With GGA-PBEsol, we obtain for GaHfZr₂N₄ [P2/m] a bulk modulus of 247 GPa. With MACE-MPA-0 (machine-learned potential), we obtain for ordered BeS₀.₅Te₀.₅ [I4̄2d] a bulk modulus of 69 GPa. With PET-MAD-S 1.6+D3(BJ) (machine-learned potential), we obtain for AlSCl [R3m] a bulk modulus of 29 GPa. With GGA-PBEsol, we obtain for BaMgCu [P4/nmm] a bulk modulus of 20 GPa. With r2SCAN meta-GGA, we obtain for Ca₂SeF₂ [P3̄m1] a bulk modulus of 65 GPa. Calculations on SnCdS₂ [P3̄m1] (on the lattice of SnHgS2) with r2SCAN meta-GGA yield a bulk modulus of 19 GPa. With GGA-PBEsol, we obtain for RuPt6Ni [P4/mmm] a bulk modulus of 286 GPa. Calculations on Bi₄SnSe₄ [C2/m] with GFN1-xTB (tight binding) yield a bulk modulus of 22 GPa. Calculations on BaFePtP₂ [F222] with MACE-MPA-0 (machine-learned potential) yield a bulk modulus of 69 GPa. With HISS, we obtain for Mo₃Fe [Pm3̄n] a bulk modulus of 254 GPa. With SevenNet-l3i5 (machine-learned potential), we obtain for NaZr₃O₆ [Cm] a bulk modulus of 143 GPa. With r2SCAN meta-GGA, we obtain for Ni₁₂AlP₃ [P4/mmm] a bulk modulus of 220 GPa. With GGA-PBEsol, we obtain for SrAg₃ [Pmmn] a bulk modulus of 41 GPa. With MACE-MPA-0 (machine-learned potential), we obtain for Mn₄Fe₈NiPd [C2] a bulk modulus of 118 GPa. With GGA-PBEsol, we obtain for Ta₂Mo₅Co [Pmmm] a bulk modulus of 255 GPa. With WC, we obtain for BaLiBi [P6₃/mmc] a bulk modulus of 31 GPa. In the lab, Nb (Im-3m) shows a bulk modulus of 170.2 GPa (300 K). With CHGNet 0.3.0 (machine-learned potential), we obtain for Nb [Im3̄m] a bulk modulus of 132 GPa. With PET-OMat-S (machine-learned potential), we obtain for PbSn₂ZnS₄ [P2/m] a bulk modulus of 54 GPa. With r2SCAN+D3(BJ), we obtain for C₇H₅P [Pc] a bulk modulus of 8 GPa. With SevenNet-0+D3(BJ) (machine-learned potential), we obtain for AgH₄C₂N₃Te₂ [P2₁/c] (remark: doubtful: it relaxed to a cell whose proportions differ from the given one's by over 8%) a bulk modulus of 19 GPa. With DFT-LDA, we obtain for Be₂Ge [Fm3̄m] a bulk modulus of 103 GPa. With r2SCAN meta-GGA, we obtain for MgLa2Cu3Al4 [P-4m2] a bulk modulus of 78 GPa. Calculations on FePtNiSi₃ [Pmm2] with PET-OMat-S (machine-learned potential) yield a bulk modulus of 170 GPa. When MgO (Fm-3m) at ambient pressure is measured, the bulk modulus is 167 GPa (300 K). With AFQMC, we obtain for B2 MgO (at 8 GPa) a bulk modulus of 199 GPa. Calculations on K₂ReF₆ [P3̄m1] with r2SCAN meta-GGA yield a bulk modulus of 36 GPa. Calculations on Rb3K2CuAsP [R-3m] (R-3m order with 100% unlike pairs) with GGA-PBEsol yield a bulk modulus of 19 GPa. With PET-OMAD-S (machine-learned potential), we obtain for In₃Al₃As₄P₂ [Cm] a bulk modulus of 64 GPa. Calculations on CaTiH6 [R-3m] with PET-MAD-S 1.6 (machine-learned potential) (remark: doubtful: the cell is unstable against strain in DFT) yield a bulk modulus of 36 GPa. With SevenNet-l3i5 (machine-learned potential), we obtain for YFe₂NiGa₄ [R3̄m] a bulk modulus of 105 GPa. Calculations on VMnPt₄Al₂ [P4mm] with PET-OMat-S (machine-learned potential) yield a bulk modulus of 183 GPa. Calculations on Y₂Mn₃NiSi₄ [P4̄m2] with SevenNet-l3i5 (machine-learned potential) yield a bulk modulus of 121 GPa. Calculations on MgPtPd2 [P4/mmm] with r2SCAN meta-GGA yield a bulk modulus of 162 GPa.